VMnNi$_{2}$Sb$_{2}$ (I$\bar{4}$2d, No. 122) by DFT (r2SCAN) → calculated density 7.63 g/cm^3, E$_{compound}$ − E$_{competing}$ phases -2 meV per atom, cohesion energy 4.04 eV/atom, density of states at the Fermi energy 0.63 per eV per atom
Li3Cr2O5 (P1) by r2SCAN+U → calculated density 4.02 g/cm^3, E$_{compound}$ − E$_{competing}$ phases 26 meV per atom
dimanganese phosphide (Mn$_{2}$P) (Pnma, No. 62) by DFT (r2SCAN) → calculated density 6.50 g/cm^3, E$_{compound}$ − E$_{competing}$ phases -62 meV per atom, cohesion energy 3.83 eV/atom, density of states at the Fermi energy 0.25 per eV per atom; vs lab value: Mn2P (phase not stated): density 6.32 g/cm³ (hexagonal)
ellisite (Tl$_{3}$AsS$_{3}$) by DFT (r2SCAN) → calculated density 6.72 g/cm^3, E$_{compound}$ − E$_{competing}$ phases 6 meV per atom, cohesion energy 2.97 eV/atom; vs lab value: density 7.1 g/cm³ (ellisite, synthetic)
Lu$_{2}$Hf$_{2}$BS$_{3}$ (P$\bar{3}$m1, No. 164), spin polarisation off by DFT-PBE → calculated density 9.50 g/cm^3, cohesion energy 6.04 eV/atom, density of states at the Fermi energy 0.42 per eV per atom
Gd2LuPd2 (R-3) by DFT (r2SCAN) → calculated density 9.61 g/cm^3, E$_{compound}$ − E$_{competing}$ phases 16 meV per atom, cohesion energy 4.83 eV/atom, density of states at the Fermi energy 0.71 per eV per atom
Ba$_{2}$PdO$_{2}$Cl$_{2}$ (I4/mmm, No. 139) by DFT (r2SCAN) → calculated density 5.53 g/cm^3, cohesion energy 4.62 eV/atom, density of states at the Fermi energy 0.376 per eV per atom
MnGaSi (P4/nmm, No. 129) by DFT (r2SCAN) → calculated density 6.02 g/cm^3, cohesion energy 3.75 eV/atom, density of states at the Fermi energy 0.311 per eV per atom
LiBiPoI$_{2}$ (P6$_{3}$mc, No. 186) by optB86b-vdW → calculated density 6.17 g/cm^3, E$_{compound}$ − E$_{competing}$ phases 28 meV per atom
Ba$_{3}$Ni$_{4}$O$_{12}$ (P$\bar{6}$m2, No. 187) by DFT (r2SCAN) → calculated density 5.27 g/cm^3, E$_{compound}$ − E$_{competing}$ phases 135 meV per atom, cohesion energy 4.65 eV/atom, density of states at the Fermi energy 0.46 per eV per atom
TbPt2Zn (Fm-3m) by DFT-PBE → calculated density 13.88 g/cm^3, E$_{compound}$ − E$_{competing}$ phases 102 meV per atom, density of states at the Fermi energy 0.45 per eV per atom
strontium nitride iodide (Sr$_{2}$NI) (R$\bar{3}$m, No. 166) by DFT (r2SCAN) → calculated density 4.85 g/cm^3, E$_{compound}$ − E$_{competing}$ phases -68 meV per atom, cohesion energy 3.71 eV/atom
Co₄Fe₈Ce (I4/mmm, tetragonal) by DFT (r2SCAN) → calculated density 8.07 g/cm^3, cohesion energy 4.69 eV/atom, density of states at the Fermi energy 0.704 per eV per atom
InGaTe$_{5}$ (I$\bar{4}$, No. 82) by r2SCAN+rVV10 → calculated density 5.92 g/cm^3, E$_{compound}$ − E$_{competing}$ phases 5 meV per atom, cohesion energy 2.89 eV/atom
wurtzite-stannite copper cadmium germanium sulfide (Pmn2$_{1}$, No. 31) by DFT-PBE → calculated density 4.48 g/cm^3, E$_{compound}$ − E$_{competing}$ phases 1 meV per atom, cohesion energy 3.39 eV/atom; vs lab value: density 4.6 g/cm³ (orthorhombic, calculated from X-ray cell)
Ra3BaGe2 (P21/m) by r2SCAN+rVV10 → calculated density 6.48 g/cm^3, E$_{compound}$ − E$_{competing}$ phases 10 meV per atom, cohesion energy 3.09 eV/atom